low-cristobalite SiO2(101) (single-silanol coverage: 4.9 nm⁻²), band of the Ge-O stretch of O bonded to Ge and Hf (mixed with the Hf-O stretch of O bonded to Ge and Hf; one mode per cell) at the reacting site after the step Ge-O-H* + HfCl4 → Ge-O-HfCl3* + HCl (earlier: GeCl4 binds at O-H and loses Cl as HCl, then H2O replaces the grafted group's Cl with OH, releasing HCl (three times)), cell area 1.6 nm² by r2SCAN+rVV10 (remark: such values missed their lab check in r2SCAN+rVV10; the product may have lower forms) → harmonic wavenumber 854 cm-1, harmonic wavenumber with D in place of H 851 cm-1